Formula & Symmetry & System & Functional & Remark & Result \\
\hline
a-Al–N (50 at.% Al and 50 at.% N) & - & Ir on the Al site (Ir$_{\mathrm{Al}}$), mean value for the sites sampled & hybrid DFT (HSE06) & this method missed its lab check in oxides; a learned potential made the glass; only 3 of 6 sites gave a value & vertical transition level (+1 → +2) relative to the valence band maximum -0.14 eV; E$_C$ − E$_t$, vertical transition +1 → +2 3.69 eV \\
orthorhombic TiAuB & Cmcm & - & DFT (r2SCAN) & - & zz component of the Au electric-field-gradient tensor in its principal axis system -12.3 ×10²¹ V/m²; η$_Q$(Au) 0.13 \\
rhombohedral Ba$_6$AgAu$_2$P & R3 & - & DFT (r2SCAN) & - & magnetization M 0.00 μB per atom \\
monoclinic TiVS$_4$ & C2/m & - & r2SCAN + SOC & - & orbital magnetic moment of vanadium with spins along [0.16 0 1] -0.020 μB \\
monoclinic CuIrAsO$_6$ & C2/c & - & r2SCAN+U & - & magnitude of the Ir quadrupole coupling constant 174 MHz; highest nuclear quadrupole resonance frequency of iridium 87.8 MHz \\
BN & F-43m & P migration by the interstitial mechanism, zinc-blende, charge +1 & DFT (r2SCAN) & only the highest hops were relaxed with spin polarisation & migration barrier at least along [1 1 2] 3.90 eV \\
rhombohedral Ni$_2$PdPtTe$_6$ & R3 & - & DFT (r2SCAN) & - & zz component of the Pd electric-field-gradient tensor in its principal axis system 0.18 ×10²¹ V/m²; magnitude of the Pd quadrupole coupling constant 2.89 MHz; highest nuclear quadrupole resonance frequency of palladium 0.866 MHz; zz component of the Pt electric-field-gradient tensor in its principal axis system 3.30 ×10²¹ V/m²; η$_Q$(Pt) 0.00 \\
triclinic Y$_4$Hf$_3$O$_{12}$ & P$\bar{1}$ & N on the O site (N$_{\mathrm{O}}$), most favourable growth environment for this defect, position 2i, (x, y, z) = (0.48, 0.12, 0.41) & r2SCAN with HSE06 band edges & - & defect formation energy with E$_F$ halfway between the VBM and CBM 1.27 eV \\